r2SCAN meta-GGA predicts that NdPdAs (P6_3/mmc) has a Drude plasma energy ħΩ_p of 1.98 eV, a root-mean-square Fermi velocity of 3.34 ×10⁵ m/s, an interconnect figure of merit ρλ of 52.9 ×10⁻¹⁶ Ω m², a lowest Drude plasma frequency of 1.20 eV, a maximum plasma frequency of 2.27 eV and a product of resistivity and electron mean free path along the most favourable axis of 41.9 ×10⁻¹⁶ Ω m².
r2SCAN meta-GGA predicts that ScZr2In (P4/mmm) has an average QTAIM charge of Sc of 1.19 e, an average QTAIM charge of Zr of 0.25 e and an average QTAIM charge of In of -1.70 e.
r2SCAN meta-GGA predicts that Yb5Pb3 (P6_3/mcm) has a Drude plasma energy ħΩ_p of 1.19 eV, a root-mean-square Fermi velocity of 0.89 ×10⁵ m/s, an interconnect figure of merit ρλ of 42.0 ×10⁻¹⁶ Ω m², a lowest Drude plasma frequency of 1.01 eV, a maximum plasma frequency of 1.50 eV and a product of resistivity and electron mean free path along the most favourable axis of 30.8 ×10⁻¹⁶ Ω m².
r2SCAN meta-GGA gives TbZnSn (P6_3/mmc) a reflectivity for light of wavelength 450 nm of 51 %, a reflectivity for light of wavelength 550 nm of 51 %, a reflectivity for light of wavelength 633 nm of 57 % and a reflectivity for light of wavelength 650 nm of 57 %.